rutile-type chromium dioxide was studied in r2SCAN+U, where its density ρ equals 4.90 g/cm3, its signed distance to the hull of all other phases (positive above) equals -36 meV/atom and its electronic density of states at the Fermi level N(E$_{F}$) equals 0.14 per eV per atom. As measured, CrO2 (P42/mnm) has a density of 4.89 g/cm³ (rutile, X-ray density).

Within hybrid DFT (HSE06), 2H-tungsten disulfide (No. 194) is found to have a calculated E$_{g}$ of 1.60 eV. Measurements on it find a band gap of 1.4 eV (indirect, bulk).

Mn2Cu3Si (P63/mmc) was studied in DFT (r2SCAN), where its enthalpy of formation equals -0.19 eV per atom.

ilmenite-type ZnMnO$_{3}$ was studied in r2SCAN+U, where its max. atomic moment equals 2.65 μB, its magnetization equals 0.72 T and its ferromagnetic stabilization energy relative to the lowest competing magnetic order equals 5 meV per magnetic atom.